First-principles data

According to r²SCAN, Ni4Al7Se2(0001) [No. 166] (spin-unpolarized) has a surface energy of 0.74 J/m².
According to r²SCAN, CaMg3S4 [No. 166] has a density of 2.65 g/cm³, an energy above competing phases of 24 meV/atom and a cohesive energy of 4.23 eV/atom.
At the r²SCAN level, Ag3NbSe4 [No. 111] (spin-unpolarized) shows a density of 5.63 g/cm³ and a cohesive energy of 3.60 eV/atom.
At the r2SCAN+rVV10 level, Sr3Ga2O6 [No. 139] shows a formation energy of -2.72 eV per atom.
According to r2SCAN+rVV10, SrCuSbS3 [No. 31] has a formation energy of -1.06 eV per atom.
At the RPBE level, Au2Nb4N3(0001) [No. 166] (slab: large) shows an adsorption energy of H by RPBE of 0.06 eV, an adsorption energy of OH by RPBE of 0.77 eV and an adsorption energy of H less that of OH by RPBE of -0.70 eV.
At the r2SCAN+rVV10 level, BiAsTe3 [No. 11] shows a shear modulus of 14 GPa and a Young's modulus of 37 GPa.
According to LDA, Na2Ti4Nb4VN11 [No. 166] has a formation energy of -1.57 eV per atom.